First-principles data

crystal, system, method, remark, result
the gas-phase ligand exchange Ni(CH2CHCH2)Cp + Si2H6 → NiHCp + CH2CHCH2SiH2SiH3, -, PW6B95-D3(BJ)//ωB97X-D3(BJ), not checked against measurements, reaction enthalpy ΔH_r (298 K) 98.7 kJ/mol
amorphous In-Ga-Zn oxide (In:Ga:Zn = 2:1:2), "O atom (bonded to 1 In, 1 Ga and 2 Zn; 3.71 Å from the defect) at an O vacancy holding two H (charge +2; as one H on metal and a hydroxyl; the missing O was bonded to 2 In and 2 Zn; nearest metals In at 2.2 Å, In at 2.6 Å, Zn at 2.7 Å, Zn at 3.0 Å and In at 3.8 Å)", HSE06 on r2SCAN geometries, such values missed their lab check; a learned potential made the glass; the structure isn't a minimum in HSE06, ¹⁷O quadrupole coupling C_Q (eQV_zz/h) -3.81 MHz
"TiO₂:Ga (rutile, 2 Ga_Ti + 1 V_O in 12 f.u.)", "lowest arrangement found, stress-free, space group Pmm2, the ideal rutile cell's axes a ≤ b", PBEsol, not checked against measurements; its symmetry isn't settled, "length of lattice vector a 4.594 angstrom; b 4.594 angstrom; unit-cell dimension c 2.950 angstrom; volume per formula unit 31.12 Å^3; largest deviation of α, β or γ from 90° 1.4 degrees"
"2nd intermediate of W-O scission in WO₃ wet etching (etchant H₃PO₄, water solvent, cluster model WO₂(OH)-OWO₂OH)", "3 further explicit waters, etchant at 1 mol/L, a path on which the metal first binds the new group; at this point: with the bond whole and a new group other than water on the metal", B3LYP-D4/C-PCM, -, W-O bond distance (bond to the leaving group) 2.179 angstrom